Simulation summary

When a Ga atom (bonded to 4 O; 3.24 Å from the defect) at interstitial H (charge -1; as a hydroxyl; nearest metals Ga at 2.5 Å, Ga at 2.5 Å, Ga at 2.7 Å, Ga at 2.9 Å and Zn at 2.9 Å) in amorphous In-Ga-Zn oxide (In:Ga:Zn = 1:4:1) is calculated with LAK on r2SCAN geometries (remark: such values missed their lab check; a learned potential made the glass; metals trap two of the electrons, and in HSE06 such forms are almost never as stable as charge +1; includes a lasting rearrangement of the glass), the ⁷¹Ga QCC (C_Q) is 19.9 MHz. We ran r2SCAN on a Ga atom (bonded to 4 O; 3.22 Å from the defect) at an O vacancy (charge 0; the missing O was bonded to 1 In and 2 Ga; nearest metals Ga at 1.5 Å, In at 1.8 Å, Ga at 2.3 Å, Ga at 3.2 Å and Ga at 3.4 Å) in a-In-Ga-O (cation ratio In:Ga = 1:5) (remark: such values missed their lab check; a learned potential made the glass) and found that its ⁷¹Ga QCC (C_Q) is -6.8 MHz and its quadrupole asymmetry parameter η is 0.56. We ran r2SCAN on a Ga atom (bonded to 5 O; 3.46 Å from the defect) at an O vacancy holding one H (charge -1; as H on metal; the missing O was bonded to 2 In and 2 Ga; nearest metals In at 1.9 Å, Ga at 1.9 Å, Ga at 2.1 Å, In at 2.6 Å and Ga at 3.5 Å) in a-In-Ga-O (cation ratio In:Ga = 2:1) (remark: such values missed their lab check; a learned potential made the glass; metals trap two of the electrons, and in HSE06 such forms are almost never as stable as charge +1) and found that its ⁷¹Ga QCC (C_Q) is -20.3 MHz and its quadrupole asymmetry parameter η is 0.71. We ran r2SCAN on a Ga atom (bonded to 4 O; 3.70 Å from the defect) at an O vacancy holding one H (charge +1; as H on metal; the missing O was bonded to 2 Ga and 1 Zn; nearest metals Ga at 2.1 Å, Zn at 2.4 Å, Ga at 2.5 Å, Ga at 2.6 Å and Zn at 3.2 Å) in amorphous Ga-Zn oxide (Ga:Zn = 2:1) (remark: such values missed their lab check; a learned potential made the glass; the sign means little, as η is near 1) and found that its ⁷¹Ga QCC (C_Q) is 11.3 MHz and its quadrupole asymmetry parameter η is 0.93. When a Ga atom (bonded to 4 O; 3.59 Å from the defect) at an O vacancy with one H 2.5 Å away (charge -1; as H on metal; the missing O was bonded to 3 In; the metals nearest to the vacant site are In at 1.6 Å, In at 1.9 Å, In at 2.2 Å, Ga at 3.2 Å and In at 3.5 Å) in amorphous In-Ga oxide (In:Ga = 1:1) is calculated with r2SCAN (remark: such values missed their lab check; a learned potential made the glass; metals trap two of the electrons, and in HSE06 such forms are almost never as stable as charge +1), the ⁷¹Ga QCC (C_Q) is -14.1 MHz and the quadrupole asymmetry parameter η is 0.47. We ran LAK on r2SCAN geometries on a Ga atom (bonded to 5 O; 3.98 Å from the defect) at interstitial H (charge -1; as H on metal; nearest metals Ga at 1.5 Å, Ga at 2.6 Å, Ga at 2.6 Å, Ga at 2.7 Å and Ga at 3.4 Å) in amorphous-phase Ga2O3 (remark: such values missed their lab check; a learned potential made the glass; usually not the lowest form at this charge) and found that its ⁷¹Ga QCC (C_Q) is -19.3 MHz. When a Ga atom (bonded to 4 O at 1.79 to 1.95 Å) in a-Ga-Zn-O (cation ratio Ga:Zn = 5:1) (defect-free quenched configuration #3) is calculated with r2SCAN with semicore states (remark: such values missed their lab check; a learned potential made the glass), the ⁷¹Ga QCC (C_Q) is 25.2 MHz. We ran LAK on r2SCAN geometries on a Ga atom (bonded to 4 O; 2.64 Å from the defect) at an O vacancy (charge +2; the missing O was bonded to 2 Ga and 1 Zn; nearest metals Ga at 1.9 Å, Zn at 2.1 Å, Ga at 2.6 Å, Ga at 3.2 Å and Zn at 3.3 Å) in amorphous InGaZnO_x (In/Ga/Zn molar ratio 1/3/2) (remark: such values missed their lab check; a learned potential made the glass) and found that its ⁷¹Ga QCC (C_Q) is -14.8 MHz. When a Ga atom (bonded to 4 O; 3.01 Å from the defect) at an O vacancy holding one H (charge +1; as H on metal; the missing O was bonded to 4 In; nearest metals In at 2.1 Å, In at 2.3 Å, In at 2.5 Å, In at 2.6 Å and Ga at 3.3 Å) in amorphous InGaZnO_x (In/Ga/Zn molar ratio 4/1/1) is calculated with r2SCAN (remark: such values missed their lab check; a learned potential made the glass), the ⁷¹Ga QCC (C_Q) is 13.4 MHz and the quadrupole asymmetry parameter η is 0.47. We ran r2SCAN on a Ga atom (bonded to 4 O; 3.52 Å from the defect) at an O vacancy (charge +2; the missing O was bonded to 1 In, 1 Ga and 2 Zn; nearest metals Ga at 2.5 Å, In at 2.6 Å, Zn at 2.6 Å, Zn at 3.4 Å and Ga at 3.5 Å) in amorphous InGaZnO_x (In/Ga/Zn molar ratio 1/2/1) (remark: such values missed their lab check; a learned potential made the glass) and found that its ⁷¹Ga QCC (C_Q) is -21.8 MHz and its quadrupole asymmetry parameter η is 0.27. We ran r2SCAN on a Ga atom (bonded to 4 O; 3.72 Å from the defect) at interstitial H (charge -1; as H on metal; nearest metals In at 1.8 Å, In at 2.2 Å, Zn at 2.8 Å, In at 3.2 Å and Ga at 3.4 Å) in amorphous InGaZnO_x (In/Ga/Zn molar ratio 3/2/1) (remark: such values missed their lab check; a learned potential made the glass; usually not the lowest form at this charge) and found that its ⁷¹Ga QCC (C_Q) is 13.8 MHz and its quadrupole asymmetry parameter η is 0.41. When a Ga atom (bonded to 4 O at 1.82 to 1.87 Å) in amorphous In-Ga-Zn oxide (In:Ga:Zn = 2:1:3) (defect-free, quenched sample 3) is calculated with LAK on r2SCAN geometries (remark: such values missed their lab check; a learned potential made the glass), the ⁷¹Ga QCC (C_Q) is -13.9 MHz. We ran r2SCAN on a Ga atom (bonded to 5 O; to 4 O without the defect; 3.17 Å from the defect) at an O vacancy (charge +2; the missing O was bonded to 1 Ga and 2 Zn; nearest metals Zn at 2.1 Å, Ga at 2.1 Å, Zn at 2.9 Å, In at 2.9 Å and Ga at 3.1 Å) in a-InGaZnO4 (cooling rate 3 K/ps) (remark: such values missed their lab check; a learned potential made the glass; includes a lasting rearrangement of the glass) and found that its ⁷¹Ga QCC (C_Q) is 19.2 MHz and its quadrupole asymmetry parameter η is 0.19. We ran LAK on r2SCAN geometries on a Ga atom (bonded to 5 O; 3.78 Å from the defect) at interstitial H (charge -1; as H on metal; nearest metals Zn at 1.7 Å, Zn at 2.0 Å, In at 2.4 Å, In at 2.8 Å and Ga at 3.6 Å) in amorphous InGaZnO_x (In/Ga/Zn molar ratio 2/3/1) (remark: such values missed their lab check; a learned potential made the glass; usually not the lowest form at this charge; includes a lasting rearrangement of the glass) and found that its ⁷¹Ga QCC (C_Q) is -12.6 MHz. We ran r2SCAN with semicore states on a Ga atom (bonded to 4 O at 1.81 to 1.86 Å) in a-In-Ga-O (cation ratio In:Ga = 1:2) (defect-free quenched configuration #7) (remark: such values missed their lab check; a learned potential made the glass; the sign means little, as η is near 1) and found that its ⁷¹Ga QCC (C_Q) is -12.5 MHz. We ran LAK on r2SCAN geometries on a Ga atom (neighbours O at 1.83, 1.88 and 1.94 Å; H at 1.57 Å; nearest metal Zn at 3.04 Å; 1.57 Å from the defect) at an O vacancy with one H 4.2 Å away (charge -1; as H on metal; the missing O was bonded to 1 Ga and 3 Zn; the metals nearest to the vacant site are Zn at 1.4 Å, Zn at 1.4 Å, Zn at 1.6 Å, Zn at 3.4 Å and Zn at 3.4 Å) in amorphous In-Ga-Zn oxide (In:Ga:Zn = 1:3:6) (remark: such values missed their lab check; a learned potential made the glass; metals trap two of the electrons, and in HSE06 such forms are almost never as stable as charge +1) and found that its ⁷¹Ga QCC (C_Q) is 23.7 MHz and its quadrupole asymmetry parameter η is 0.64. We ran r2SCAN with semicore states on a Ga atom (bonded to 4 O at 1.82 to 1.89 Å) in amorphous In-Ga oxide (In:Ga = 3:1) (defect-free, quenched sample 8) (remark: such values missed their lab check; a learned potential made the glass) and found that its ⁷¹Ga QCC (C_Q) is -22.9 MHz. When a Ga atom (bonded to 4 O; 3.68 Å from the defect) at an O vacancy (charge +2; the missing O was bonded to 2 Ga and 1 Zn; nearest metals Ga at 2.0 Å, Ga at 2.1 Å, Zn at 2.1 Å, Ga at 2.2 Å and Ga at 3.2 Å) in amorphous Ga-Zn oxide (Ga:Zn = 1:1) is calculated with LAK on r2SCAN geometries (remark: such values missed their lab check; a learned potential made the glass; includes a lasting rearrangement of the glass), the ⁷¹Ga QCC (C_Q) is -14.0 MHz. We ran LAK on r2SCAN geometries on a Ga atom (bonded to 4 O at 1.81 to 1.90 Å) (the higher in coupling of 2 such) in amorphous InGaZnO_x (In/Ga/Zn molar ratio 3/1/1) (defect-free quenched configuration #6) (remark: such values missed their lab check; a learned potential made the glass) and found that its ⁷¹Ga QCC (C_Q) is 16.7 MHz. We ran LAK on r2SCAN geometries on a Ga atom (bonded to 4 O; 3.48 Å from the defect) at interstitial H (charge +1; as a hydroxyl; nearest metals Ga at 2.5 Å, Zn at 2.6 Å, Zn at 2.7 Å, Ga at 2.8 Å and Zn at 3.0 Å) in a-Ga-Zn-O (cation ratio Ga:Zn = 1:2) (remark: such values missed their lab check; a learned potential made the glass; includes a lasting rearrangement of the glass) and found that its ⁷¹Ga QCC (C_Q) is 12.1 MHz. We ran HSE06 on r2SCAN geometries on a Ga atom (with a share of the trapped electrons; neighbours O at 1.87, 1.89 and 1.89 Å; nearest metal Zn at 2.41 Å; 1.49 Å from the defect) at an O vacancy with one H 2.3 Å away (charge -1; as H on metal; the missing O was bonded to 1 Ga and 3 Zn; the metals nearest to the vacant site are Zn at 1.3 Å, Ga at 1.5 Å, Zn at 2.0 Å, Zn at 2.4 Å and Zn at 3.5 Å) in a-Ga-Zn-O (cation ratio Ga:Zn = 1:5) (remark: such values missed their lab check; a learned potential made the glass; metals trap two of the electrons, and in HSE06 such forms are almost never as stable as charge +1) and found that its ⁷¹Ga QCC (C_Q) is -17.5 MHz and its quadrupole asymmetry parameter η is 0.49.